Calculated properties

With DFT-r2SCAN, we obtain for OsB2 [P6_3/mmc, hexagonal] (wavelength: 208, thickness: 10) a colour coordinate b* of -3, a C*ab of 4, a fraction of incident solar radiation absorbed by a flat surface of 51 %, a light transmittance τv of a layer of thickness 10 nm under daylight illumination of 22 %, a hyperbolic window width ΔE of 0.00 eV and a polarization-dependent reflectance difference (208 nm) of 10 points. Calculations on Li5BiO5 [P-1, triclinic] with DFT-r2SCAN yield a mass density of 4.66 g/cm^3 and a cohesive energy of 3.99 eV atom⁻¹. Calculations on KSrCu2P2 [P-3m1, trigonal] with DFT-r2SCAN yield a total magnetic moment per atom of 0.00 μB per atom. With DFT-r2SCAN, we obtain for Li4Rh [I4/mmm, tetragonal] an enthalpy of formation of 0.21 eV atom⁻¹.